Calculated properties

methylated a-SiO<sub>2</sub> (SiOCH model) with 2.8 Si-CH<sub>3</sub> and 1.4 OH per nm², tetrakis(dimethylamido)molybdenum adsorbed, surface cell area 1.45 nm²
functional: transition-state theory on r2SCAN+rVV10
remark: not checked against measurements; one patch of a glass that a learned potential made; the slab may have a lower form
Arrhenius activation energy of molecular desorption (250 °C): 0.84 eV
log10 of the prefactor of molecular desorption in s⁻¹ (250 °C): 18.5
log10 of the rate constant of molecular desorption in s⁻¹ (150 °C): 8.5
log10 of the rate constant of molecular desorption in s⁻¹ (250 °C): 10.4
log10 of the rate constant of molecular desorption in s⁻¹ (350 °C): 11.7
log10 of the rate constant of molecular desorption in s⁻¹ (450 °C): 12.6

glassy In<sub>2</sub>O<sub>3</sub>, hydroxyl's H at an O vacancy holding two H (charge +2)
functional: r2SCAN
remark: such values missed their lab check, which had only other elements; a learned potential made the glass
size of the quadrupole coupling C_Q of ²H (mean over 4 sites): 0.273 MHz
size of the quadrupole coupling C_Q of ²H (lowest of 4 sites): 0.257 MHz
size of the quadrupole coupling C_Q of ²H (highest of 4 sites): 0.288 MHz
scatter (1σ) of the size of the quadrupole coupling C_Q of ²H (over 4 sites): 0.015 MHz

CH<sub>2</sub>CH* + O* → C<sub>2</sub>H<sub>2</sub>* + OH* on Ru(10-15)
functional: non-spin-polarized r2SCAN+rVV10//rev-vdW-DF2 in VASP
remark: the same calculation in rev-vdW-DF2 missed its lab check; these minima needn't be the lowest
forward barrier from the local minimum just before the transition state: 0.734 eV
reverse barrier from the local minimum just after the transition state: 0.329 eV

adsorbed CH<sub>3</sub>CCH on ε-TaN(10-11) (N termination)
functional: optB88-vdW//rev-vdW-DF2
remark: the same calculation in rev-vdW-DF2 missed its lab check
adsorption energy (negative if bound): -3.49 eV
formation energy (against CH4(g) and H2(g)): 1.28 eV

Cu<sub>2</sub>O(100) with 5.6 bridging OH/nm² (model of native copper oxide), reaction butanal → butanal* (bound by its C and its O), surface cell area 1.43 nm²
functional: rev-vdW-DF2//r2SCAN+rVV10
remark: not checked against measurements
reaction energy (from the separated reactants to the adsorbed products): -0.73 eV

wurtzite-structure Al<sub>0.67</sub>Sc<sub>0.33</sub>N with 16.7% of its cation sites occupied by Ga, (0001) film under -1% biaxial strain, one quasirandom Al<sub>24</sub>Sc<sub>16</sub>Ga<sub>8</sub>N<sub>48</sub> supercell, lowest of the unconstrained polarization-reversal paths found, 48 f.u. reversed
functional: r2SCAN+rVV10
remark: not checked against measurements
switching barrier: 74.5 meV per formula unit

amorphous InGaZnO<sub>4</sub> generated with a cooling rate of 270 K/ps, O atom (bonded to 3 In and 1 Zn; 3.33 Å from the defect) at an O vacancy holding one H (charge -1; as H on metal; the missing O was bonded to 2 In and 2 Ga; nearest metals Ga at 1.8 Å, Ga at 2.3 Å, In at 2.5 Å, Zn at 3.4 Å and In at 3.5 Å)
functional: LAK on r2SCAN geometries
remark: such values missed their lab check; a learned potential made the glass; the structure isn't a minimum in HSE06; it may ionize in a larger cell; metals trap two of the electrons, and in HSE06 such forms are almost never as stable as charge +1; includes a lasting rearrangement of the glass
quadrupole coupling C_Q of ¹⁷O: -1.66 MHz

polar orthorhombic (Pca21) Hf0.5Zr0.5O2 with Mg on 3.12% of the cation sites and compensating vacancies on 1.56% of the O sites, (111) film at +2% biaxial strain, one quasi-random Zr16Hf15MgO63 cell, uniform polarization reversal through the tetragonal structure
functional: PBEsol
remark: the same calculation in r2SCAN+rVV10 missed its lab check; real films switch at far lower fields
intrinsic coercive field from the path's steepest slope (forward): 9.1 MV/cm
intrinsic coercive field from the path's steepest slope (backward): 5.5 MV/cm

O-deficient site (V_O) with added H close to the a-HfO<sub>2</sub>/a-InGa<sub>3</sub>Zn<sub>2</sub>O<sub>8</sub> interface, d<sub>int</sub> = 1.4 Å (in a-InGa<sub>3</sub>Zn<sub>2</sub>O<sub>8</sub>, from interface #1)
functional: HSE06
remark: one site in one model; the passivant doesn't stay bonded at the defect; its depth differs with its charge
net spin moment (charge state +3): 0.00 μB
length of the H atom's shortest bond, to O (charge state +3): 0.987 Å
intrinsic atomic orbital (IAO) charge of the H atom (charge state +3): 0.36 e

free-standing (101) slab of nonpolar orthorhombic (Pbcn) HfO<sub>2</sub> with 8 cation layers, 3 adsorbed H<sub>2</sub>O per face per 41 Å² surface unit cell, indices based on a 4.9 × 5.7 × 5.2 Å unit cell
functional: r2SCAN+rVV10
remark: not checked against measurements; sensitive to the arrangement of H; the k-mesh can miss a band edge
ionisation energy (mean of both faces): 6.75 eV
electron affinity (mean of both faces): 1.47 eV
calculated band gap (counting any surface states): 5.3 eV

gaseous AsO2(OH)⁺, doublet, cation of: hydroxodioxoarsenic
functional: ωB97X-D3(BJ)
highest Hirshfeld spin population on one lone O on the central As: 0.93
Hirshfeld spin population on the hydroxo ligand: 0.01

Al-terminated θ-CuAl2(110) under a graphene monolayer, cut with its top layer 1.35 Å above the next (Al) layer, termination variant 1, 163 Å² surface cell
functional: r2SCAN + Boltzmann transport
remark: this method missed its lab check on pure metals
diffuseness 1 - p of electron scattering (share of drift momentum lost, 0 if specular): 0.385
added resistivity times thickness per surface of a thick film (averaged over current directions): 5.04 μΩ cm nm
added resistivity times thickness per surface of a thick film (current along [001]): 4.08 μΩ cm nm
added resistivity times thickness per surface of a thick film (current along [1-10]): 6.02 μΩ cm nm